Simulation summary

PdCo3Fe4 (I4/mmm, tetragonal) by PBEsol -> computed E_g 0.0 eV